Calculations on Sc2CCl2 (R-3m) with optB88-vdW yield a net magnetization of 0.00 μ_B/atom.
Calculations on PtEuSi (P2_13) with r2SCAN (remark: the magnetic order is undecided) yield a net magnetization of 2.32 μ_B/atom.
With r2SCAN, we obtain for IrRuHoSi2 (P4/nmm) (remark: 4f moments left out) a net magnetization of 0.00 μ_B/atom.
Calculations on Hf2Se (C2/m) with r²SCAN+rVV10 yield a net magnetization of 0.00 μ_B/atom.